Simulation summary

| Crystal | Space group | System | Functional | Remark | Result | observed |
|---|---|---|---|---|---|---|
| Ba2Zn4Bi3P | C222 | +1.5% biaxial strain in the (001) plane | GGA-PBEsol | without LO-TO splitting | highest-frequency Γ mode without LO–TO splitting 198 cm-1 | - |
| hexagonal molybdenum phosphide | - | - | MACE-MPA-0 (machine-learned potential) | - | frequency of the lowest Γ-point optical mode (negative values denote imaginary frequencies) 197.7 cm-1 | - |
| Cs<sub>3</sub>Au<sub>2</sub>Br | P4/mmm | - | rMS-RPBEl | - | V/N 47 Å3/atom | - |
| BaPdAs<sub>2</sub> | Cmcm | - | optPBE-vdW | - | V/N 24 Å3/atom | - |
| Ti3IrGa5 | P-62m | - | LDA | - | formation energy from the elements -0.5 eV atom⁻¹ | - |
| nickel carbodiimide | P-6m2 | - | PBEsol+DMFT | - | computed VBM–CBM gap 2.3 eV | - |
| ScRu<sub>2</sub>P<sub>2</sub> | I4/mmm | - | optB88-vdW | - | V/N 15 Å3/atom | - |
| TaIrRhNi | Pmmm | on the lattice of HfIrRhNi | r2SCAN+rVV10 | - | electronic density of states near the Fermi level (within about 0.2 eV) 0.426 states/eV per atom; mean Fermi speed 3.947 10⁵ m/s; near-E<sub>F</sub> spin polarization -38.91 %; largest local spin magnetic moment μ<sub>spin</sub> 0.467 μ_B | - |
| Cd<sub>3</sub>ZnTe<sub>4</sub> | P3m1 | - | r²SCAN | without LO-TO splitting | highest-frequency Γ mode without LO–TO splitting 179 cm-1 | - |
| SrMgTiPt2 | I-4m2 | - | PET-OMat-S (machine-learned potential) | without LO-TO splitting | highest-frequency Γ mode without LO–TO splitting 306 cm-1 | - |
| Ga<sub>4</sub>AlSb<sub>5</sub> | Imm2 | - | HSE | - | computed E<sub>g</sub>^dir 1.007 eV | Al0.2Ga0.8Sb (alloy, F-43m): band gap = 0.94 eV (300 K, cast ingot, p-type 8.6e17 to 2.8e18 cm-3, optical) |
| ZrSnS<sub>2</sub>Se<sub>2</sub> | Pm | - | rVV10 | - | formation energy from the elements -0.9 eV atom⁻¹ | - |
| Cd<sub>3</sub>ZnSe<sub>3</sub>Te | Cm | -0.75% axial strain in the [100] direction | HSE | - | lattice constant a 15.95 Å; lattice parameter b 4.337 Å; unit-cell parameter c 7.530 Å; crystallographic density D<sub>x</sub> 5.512 g cm⁻³; ⟨d<sub>NN</sub>⟩ 2.595 Å; shortest Te–neighbor distance in the first coordination shell 2.650 Å | - |
| Rh | P63/mmc | - | HSE | - | mean Fermi speed 4.865 10⁵ m/s | - |
| LiNbTe<sub>2</sub> | P6<sub>3</sub>/mmc | - | GGA-PBEsol | - | V/N 22 Å3/atom | - |
| GeSi<sub>5</sub> | P3m1 | - | HSE | - | computed E<sub>g</sub>^dir 2.167 eV | - |
| Ba<sub>4</sub>As | Pm-3m | - | SevenNet-0 (machine-learned potential) | - | incompressibility 42 GPa | - |
| AsP<sub>3</sub>O<sub>4</sub>F<sub>4</sub> | P1 | - | LDA | - | computed VBM–CBM gap 3.7 eV | - |
| LaTaO4 | Cmc21 | -3.6% biaxial strain in the (010) plane, other dimensions held | HSE | - | computed VBM–CBM gap 5.0 eV | - |
| AgCuGa<sub>2</sub>O<sub>4</sub> | P-6m2 | under biaxial strain of -1.2% in the (0001) plane | r²SCAN | - | V/N 11 Å3/atom | - |
| NiSnF6 | R-3 | - | HSE | without LO-TO splitting | highest-frequency Γ mode without LO–TO splitting 635 cm-1 | - |
| copper(III) fluoride | C2/m | - | mTASK | - | computed VBM–CBM gap 2.1 eV | - |
| GaAsO<sub>3</sub> | R3m | - | HSE | - | V/N 13 Å3/atom | - |
| AgCuAsO<sub>4</sub> | I-4 | +1.5% shear, axes [100] and [001] | GGA-PBEsol | - | frequency of the lowest Γ-point optical mode (negative values denote imaginary frequencies) 71.80 cm-1 | - |